Computed values

Task: estimate the HSEsol result for orthorhombic LaCoInGaBi (Pmmm, no. 47) (1 + 1 superlattice).
Answer: Debye characteristic temperature from elastic data 234.4 K

Q: What does PET-OMat-S (machine-learned potential) give for orthorhombic Ag2SiSTe2 (Cmc2_1, no. 36)?
A: The Debye characteristic temperature from elastic data is 164.8 K.

Q: What does SevenNet-l3i5 (machine-learned potential) give for monoclinic Zn2VSe2S2 (C2, no. 5) (1 + 1 superlattice)?
A: The Debye characteristic temperature from elastic data is 243.6 K.

Task: estimate the MACE-MPA-0 (machine-learned potential) result for rhombohedral Ti3V3MoFe (R3, no. 146) (1 + 1 superlattice).
Answer: Debye characteristic temperature from elastic data 257.8 K

Task: estimate the SevenNet-0 (machine-learned potential) result for monoclinic NbMoIr2Co4 (Pm, no. 6) (1 + 1 superlattice).
Answer: Debye characteristic temperature from elastic data 272.3 K

Task: estimate the PET-OMat-S (machine-learned potential) result for Y2PdAl (Amm2).
Answer: Debye characteristic temperature from elastic data 193.0 K

Task: estimate the PET-MAD-S 1.6 (machine-learned potential) result for orthorhombic Mg3ZnS2Te2 (Pmm2, no. 25).
Answer: Debye characteristic temperature from elastic data 264.1 K

Task: estimate the GGA-PBEsol result for monoclinic ScInNb2O8 (P2, no. 3) (1 + 1 superlattice).
Answer: Debye characteristic temperature from elastic data 508.8 K

Task: estimate the PET-OMAD-S (machine-learned potential) result for monoclinic Y4PdAuPb2 (Pm, no. 6) (1 + 1 superlattice).
Answer: Debye characteristic temperature from elastic data 208.1 K

Q: What does PET-OMat-S (machine-learned potential) give for Ti4GeBCP (P3m1) (1 + 1 superlattice)?
A: The Debye characteristic temperature from elastic data is 616.6 K.

Task: estimate the PET-OMAD-S (machine-learned potential) result for cubic W6SnPb (Pm-3, no. 200) (1 + 1 superlattice).
Answer: Debye characteristic temperature from elastic data 309.9 K

Q: What does PET-MAD-S 1.6 (machine-learned potential) give for monoclinic Pb3Se2I2 (C2/m, no. 12)?
A: The Debye characteristic temperature from elastic data is 110.5 K.